DFT results

compound & symmetry & case & theory & remark & result \\
\hline
BaTa$_{18}$Mo$_{16}$As$_{4}$ (barium tantalum molybdenum arsenide) & P4/mmm & - & r2SCAN+rVV10 & - & V/N 17.7 A^3/atom \\
Al$_{3}$SbTe$_{3}$ & P6$_{3}$mc & - & r2SCAN+rVV10 & - & net spin moment 0.00 Bohr magnetons per atom \\
Cu$_{3}$Ga$_{5}$As$_{2}$Te$_{6}$ & I$\bar{4}$3m & (110) surface plane & r2SCAN+rVV10 & - & surface energy γ 0.55 J m-2 \\
AcO (actinium oxide) & Fm$\bar{3}$m & - & r²SCAN & - & bulk modulus B$_{0}$ 109 GPa \\
Tm$_{2}$YSiO$_{5}$N & Cmc2$_{1}$ & - & r²SCAN & - & D$_{calc}$ 7.27 g/cc; energy relative to the most stable decomposition products 39 meV per atom \\
KTlAl2As4S10 & P1 & - & r²SCAN & - & shear modulus μ 7 GPa; E 17 GPa \\
Ti$_{2}$Au$_{2}$N (titanium gold nitride) & P$\bar{3}$m1 & (0001) surface plane, slab: large & r²SCAN & - & F adsorption energy (r2SCAN) -0.09 eV \\
CsBa$_{7}$Ir$_{12}$O$_{36}$(O$_{2}$) & R3 & - & r²SCAN & - & D$_{calc}$ 7.82 g/cc; energy relative to the most stable decomposition products 16 meV per atom; cohesive energy of the solid 5.09 eV/atom; N(E$_{F}$) 0.31 per eV per atom \\
La$_{3}$ScS (lanthanum scandium sulfide) & P4/nmm & - & r2SCAN+rVV10 & - & V/N 30.6 A^3/atom \\
YCu$_{2}$Al$_{3}$ intermetallic & P6/mmm & - & r²SCAN & - & E$_{form}$ -0.48 eV/atom \\
Hf6CN2 & P-31m & - & r²SCAN & - & shear modulus μ 75 GPa; E 197 GPa \\
alpha-LiGaO2 & R-3m & (0001) surface, another cut & r2SCAN+rVV10 & may be polar & surface energy γ 3.58 J m-2 \\